DFT results

formula & symmetry & method & cell volume per atom [Å^3/atom] \\
\hline
Cs2Au & Cmcm, #63 & DFT-r2SCAN & 60 \\
ThZrCo2Ge4 & Immm, #71 & DFT-r2SCAN & 17 \\
Al4CO3S & Cmc2_1, #36 & DFT-r2SCAN & 14 \\
BaPdTe & P2_13, #198 & DFT-r2SCAN & 31 \\